Simulation summary

Mn2InO4 (Fd-3m) was studied in PBE+U, where its heat of formation equals -2.0 eV per atom. NaCrO2 (R-3m) was studied in DFT-PBE, where its V/N equals 13 Å³/atom. Within PET-MAD-S 1.6+D3(BJ) (machine-learned potential), SrHfO3 (R3m) (remark: without LO-TO splitting) is found to have a highest Γ-point phonon frequency of 600 1/cm. Within MACE-MPA-0 (machine-learned potential), HfSi3O8 (Immm) is found to have a heat of formation of -2.9 eV per atom. YScCo2Ga10 (Pmmm) was studied in DFT (LDA), where its mass per unit volume equals 7.235 g/cc, its mean nearest-neighbour (NN) spacing equals 2.513 Å, its lattice parameter a equals 4.069 Å, its unit-cell parameter b equals 6.573 Å, its lattice parameter c equals 8.143 Å and its mean distance between the cobalt site and the 8 closest atoms equals 2.399 Å. GeSi11 (P-4m2) was studied in GFN1-xTB (tight binding), where its V/N equals 22 Å³/atom. Within DFT-PBE, GaAl2AsSb2 (P3m1) (-2.25% biaxial strain in the (0001) plane, other dimensions held) (remark: without LO-TO splitting) is found to have a highest Γ-point phonon frequency of 357 1/cm. Within DFT-PBE, La2YAl3O9 (Cmmm) (+3% biaxial strain in the (001) plane) is found to have a calculated band gap of 2.7 eV.